[SevenNet-l3i5 (machine-learned potential)] Zr3Si3N8 (R3): ΔE_f = -1.11 eV/atom
[SCAN] WMoO6, sheet (remark: doubtful: it includes the strain energy of another functional's geometry): ΔE_f = -2.12 eV/atom
[optB88-vdW] HfVN2 (No. 187) (remark: doubtful: it includes the strain energy of another functional's geometry): ΔE_f = -1.44 eV/atom
[PW91] ZrNbSi2 (No. 47) (remark: doubtful: it includes the strain energy of another functional's geometry): ΔE_f = -0.41 eV/atom
[r2SCAN+rVV10] Hf3ZrO8 (No. 221): ΔE_f = -3.89 eV/atom
[MACE-MPA-0 (machine-learned potential)] K2BiNbO6 (Pmm2): ΔE_f = -1.91 eV/atom
[PBEsol] Cd2SiGeO6 (No. 148): ΔE_f = -1.70 eV/atom
[PET-OMAD-S+D3(BJ) (machine-learned potential)] Ga4TeSe3 (No. 156): ΔE_f = -0.43 eV/atom